a-GaZnO (Ga:Zn = 2:1), O atom (of a hydroxyl; neighbours Ga at 1.85 Å (which has 4 O), Ga at 2.09 Å (5 O); H at 0.987 Å; 0.99 Å from the defect) at interstitial H (charge +1; as a hydroxyl; nearest metals Ga at 2.3 Å, Ga at 2.4 Å, Ga at 2.6 Å, Zn at 2.6 Å and Zn at 3.0 Å), broadening of 1 eV, energy axis shifted so the ZnO peak matches experiment
functional: LAK with a full core hole on r2SCAN geometries
remark: not checked against measurements; a learned potential made the glass
peak cross-section of the O K-edge absorption (1st of 3 peaks): 0.68 Mb
peak cross-section of the O K-edge absorption (2nd of 3 peaks): 1.02 Mb
peak cross-section of the O K-edge absorption (3rd of 3 peaks): 1.20 Mb

amorphous In-Ga-Zn oxide (In:Ga:Zn = 1:4:1), O atom (neighbours Ga at 1.82 Å (which has 4 O), Ga at 1.87 Å (5 O), Zn at 1.94 Å (4 O)), defect-free, quenched sample 6, 1 eV broadening, energy scale calibrated to ZnO's measured peak
functional: r2SCAN with a full core hole
remark: not checked against measurements; a learned potential made the glass
peak cross-section of the O K-edge absorption (1st of 4 peaks): 0.95 Mb
peak cross-section of the O K-edge absorption (2nd of 4 peaks): 0.85 Mb
peak cross-section of the O K-edge absorption (3rd of 4 peaks): 0.54 Mb
peak cross-section of the O K-edge absorption (4th of 4 peaks): 0.42 Mb

amorphous InGaZnO$_4$ quenched at 3 K/ps, O atom (of a hydroxyl; neighbours Ga at 1.89 Å (which has 4 O), Zn at 2.03 Å (4 O), Zn at 2.13 Å (5 O); H at 1.018 Å; 1.02 Å from the defect) at interstitial H (charge +1; as a hydroxyl; nearest metals Ga at 2.2 Å, Zn at 2.4 Å, Zn at 2.4 Å, Zn at 2.5 Å and In at 2.7 Å), broadening of 1 eV, energy axis shifted so the ZnO peak matches experiment
functional: r2SCAN with a full core hole
remark: not checked against measurements; a learned potential made the glass
peak cross-section of the O K-edge absorption (the only peak): 1.56 Mb

a-InGaO (In:Ga = 2:1), O atom (of a hydroxyl; neighbours Ga at 1.91 Å (which has 5 O), Ga at 2.08 Å (5 O), In at 2.52 Å (6 O); H at 0.978 Å; 0.98 Å from the defect) at interstitial H (charge +1; as a hydroxyl; nearest metals Ga at 2.4 Å, In at 2.4 Å, Ga at 2.6 Å, Ga at 2.6 Å and In at 2.8 Å), broadening of 1 eV, energy axis shifted so the ZnO peak matches experiment
functional: LAK with a full core hole on r2SCAN geometries
remark: not checked against measurements; a learned potential made the glass; includes a lasting rearrangement of the glass
peak cross-section of the O K-edge absorption (1st of 2 peaks): 1.33 Mb
peak cross-section of the O K-edge absorption (2nd of 2 peaks): 1.16 Mb